DFT results

bixbyite In2O3 (Ia-3, No. 206), vanadium substituting for In, charge +1, spin 1/2, on the In site with 6 O at a mean 2.19 Å, about C2 symmetry, nucleus: In with 6 O at 2.13 to 2.26 Å, 3.35 Å from the atom with the most spin, mean of 2 alike
functional: PBEsol on HSE06 geometries
remark: the isotropic part lacks core polarization
isotropic ¹¹⁵In hyperfine coupling a: 260 MHz
axial ¹¹⁵In hyperfine coupling b (A∥ = a + 2b): 2.98 MHz